| crystal | symmetry | method | result |
|---|---|---|---|
| SrNb₂O₃(PO₄)₂ | R-3c | HSE06 | calculated least direct gap 3.95 eV; density 3.97 g/cm³; energy above competing phases 24 meV/atom |
| Mg2ZnAs2 | P3m1 | HSE06 | calculated least direct gap 1.32 eV; calculated band gap with spin-orbit coupling 1.02 eV; density 4.35 g/cm³; energy above competing phases 7 meV/atom |
| Sn₂Ge₂O₇ | P-1 | HSE06 | calculated least direct gap 3.15 eV; calculated band gap with spin-orbit coupling 3.14 eV |
| As₂Te₂S | R-3m | HSE06 | calculated least direct gap 1.11 eV |
| Zn2InSbN4 | Pmn21 | HSE06 | calculated least direct gap 1.43 eV; density 6.52 g/cm³; energy above competing phases 147 meV/atom |
| BaCaHf₂O₆ | I4mm | HSE06 | calculated least direct gap 5.32 eV |
| Mg₂HgCdSe₄ | I-4 | HSE06 | calculated least direct gap 2.09 eV |
| BaHgS2 | Pmc21 | HSE06 | calculated least direct gap 2.03 eV |